Simulation summary

[r²SCAN] MnPd6Ge (P4/mmm, #123): E_f = -0.34 eV atom⁻¹
[r²SCAN+rVV10] KNaN (C2/m): number of electrons in occupied 3p states per K atom = 6.0, band center ε_3p − E_F of occupied K states = -15.85 eV, number of electrons in occupied 2p states per N atom = 3.6, band center ε_2p − E_F of occupied N states = -6.38 eV
[r²SCAN+rVV10] C4H4N8O2 (P21/c): E_f = -0.05 eV atom⁻¹
[r²SCAN+U] MgNiPdO4 (Imma): elastic stiffness constant C11 = 234 GPa, elastic stiffness constant C12 = 99.1 GPa, elastic stiffness constant C13 = 138 GPa, elastic stiffness constant C22 = 299 GPa, elastic stiffness constant C23 = 140 GPa, elastic stiffness constant C33 = 214 GPa